Formula & Space group & Functional & Result \\
\hline
Sr2ScPaO6 & P2_1/c & r2SCAN meta-GGA & calculated Eg (direct) 3.87 eV; calculated SOC-corrected band gap 3.57 eV \\
RbLa2Br7 & Cmmm & r2SCAN+rVV10 & magnitude of e²qQ/h at the La site 21.0 MHz; highest La NQR frequency 4.22 MHz \\
LaGa2Al2 & P4/nmm & r2SCAN meta-GGA & modulus of rigidity (G) 31.6 GPa; E-modulus 83.0 GPa; lateral contraction ratio ν 0.31; crystal density 5.36 g/cc; hydrostatic bulk modulus 73.1 GPa; universal anisotropy index A^U 1.2 \\
PbV2Cl6 & P-31m & r2SCAN+U+rVV10 & mean V spin magnetic moment including the spin polarization it induces 3 μB \\